{"formula": "Mo1 Ru7", "sg": "P-6m2", "xc": "DFT (r2SCAN)", "energy of formation [eV per atom]": 0.0}